Calculated properties

With BEEF-vdW, we obtain for the (11-20) face of trigonal BeZn2SeTe2 in P3m1 (film 8.2 angstroms in thickness) an ionization energy of 5.70 eV.
Calculations on the (10-11) face of trigonal SrMn2F6 in P-31m (film 7.0 angstroms in thickness) with r²SCAN yield a surface energy σ of 0.47 J m⁻².
Calculations on the neutral Si vacancy (next to 2 Mo, 5 Si and 3 Ta) in orthorhombic TaMo2Si6 in C222 (36-atom supercell) with r2SCAN+SOC yield a D(E) averaged from about 0.4 eV below to about 0.4 eV above EF of 0.338 states/eV per atom.
Calculations on As substituting for Sb (3-fold site) in hexagonal KV3Sb5 in P6/mmm (1 out of 15) with PBEsol+DMFT yield a largest long-lived d-shell local moment in the paramagnetic state of 0.317 μB and a maximum instantaneous local moment of a d shell of 1.914 μB.